Formula & Space group & System & Theory & Remark & Result \\
\hline
IrRh intermetallic & Pmmn & (110)-oriented surface, 4.4 Å thick film & DFT (PBEsol) & - & vacuum work function 5.4 eV \\
NbCoCuIn intermetallic & F-43m & (110)-oriented surface, 4.3 Å thick film & DFT (r2SCAN) & - & vacuum work function 4.4 eV \\
Pd5Ni intermetallic & R32 & Cd at the Pd position (next to 3 Ni and 9 Pd), substituted fraction x = 1/20 & PBEsol+DMFT & - & largest persistent d-electron local moment in the paramagnet 0.863 μ_B; largest instantaneous d-shell moment m_inst 1.044 μ_B \\
ordered Sb2Se1.5Te1.5 & - & Pb at the Sb position (site 2 of 4) in a sheet, substituted fraction x = 1/8 & DFT (r2SCAN) & doubtful & vacuum work function 5.4 eV \\
NiCu3 intermetallic & P-6m2 & - & EAM (force field) & - & volume per atom 12 A^3/atom \\
BeAg2SnTeS3 & P1 & - & DFT (PBEsol) & - & volume per atom 22 A^3/atom \\
TaCoP & Pnma & - & DFT (r2SCAN) & - & lattice parameter a 6.082 Å; b 3.568 Å; length of lattice vector c 6.902 Å; crystal density 12.01 g cm⁻³; mean nearest-neighbour distance 2.338 Å; average distance from Ta to its 13 nearest neighbors 2.735 Å \\
barium indium germanide (Ba3In2Ge2) & Immm & (100)-oriented surface, 4.5 Å thick film & DFT (r2SCAN) & doubtful & D(E) averaged from about 0.2 eV below to about 0.2 eV above E_F 0.915 states/eV per atom \\
CdZn3S3Te & Cm & neutral missing Zn atom (site 1 of 3), 32-atom simulation cell, with respect to the elemental phases & DFT (r2SCAN) & doubtful & formation enthalpy 2.9 eV \\
barium lead zirconium oxide (BaPbZr2O6) & Imm2 & - & DFT (LDA) & - & electron effective mass m* 0.62 m_e \\
TiPt8 intermetallic & I4/mmm & Li at the Pt position (next to 11 Pt and 1 Ti), doped with 6.25% lithium & MS-PBEl & - & D(E) averaged from about 0.4 eV below to about 0.4 eV above E_F 0.723 states/eV per atom \\
Y3Pd2 & P4/mbm & neutral Pd-on-Y antisite (4-fold site), 30-atom cell, Pd-rich & DFT (PBEsol) & - & formation enthalpy -2.0 eV \\
rubidium potassium silver telluride (RbKAg2Te2) & P-3m1 & - & DFT (r2SCAN) & - & hole effective mass (harmonic mean over directions) 0.184 m_e \\
Hg2Zn4SeTe5 & P3m1 & Sb at the Zn position (site 1 of 4), substituted fraction x = 1/12 & hybrid DFT (HSE06) & doubtful & calculated widest band gap in the vicinity of the Fermi level 0.604 eV \\
magnesium manganese germanide (MgMnGe) & P4/nmm & (100)-oriented surface, 7.7 Å thick film & DFT (PBEsol) & - & vacuum work function 4.3 eV \\
ordered Ge0.5Si5.5C & R3m & P at the C position (site 1 of 2), substituted fraction x = 1/6 & r2SCAN+D3(BJ)-ATM & - & D(E) averaged from about 0.4 eV below to about 0.4 eV above E_F 0.108 states/eV per atom \\